Computed values

In4AsP3 (P-43m) / DD-r2SCANH with spin-orbit coupling / bandgap difference (lowest direct − fundamental, DD-r2SCANH): 0.00 eV
MgMo₂O₄ (Fd3̄m), temperature: 300, mass of: Mg, mass: 300.0 / Boltzmann equation in r2SCAN+U, with Mg's mass set to 300 (remark: without scattering by spins) / lattice thermal conductivity along the b axis at room temperature (BTE, r2SCAN+U) with the atomic mass of one element modified: 16.92 W/mK / r²SCAN+U Boltzmann transport lattice thermal conductivity κ_lat along c at room temperature with one element assigned a different mass: 16.92 W/mK